Calculated properties

crystal; space group; functional; result; experiment
ScRh4Ge2; Pnma; r²SCAN; energy of formation -0.79 eV/atom; -
FeSi2; Cmce; HSE; computed band gap 1.60 eV; band gap = 0.85 eV (β, direct, approximate)